1. Rh4B [Pm-3m, #221], (1 0 0) surface: RPBE Ead of N using RPBE -0.50 eV, Ead of O using RPBE -0.36 eV, RPBE adsorption energy of N relative to that of O -0.15 eV
2. ErZrRu2 [Fm-3m], (110) surface: RPBE Ead of N using RPBE -1.20 eV